Simulation summary

We ran HSE06 on MgZnS2 (R-3m) and found that its theoretical band gap Eg is 2.28 eV.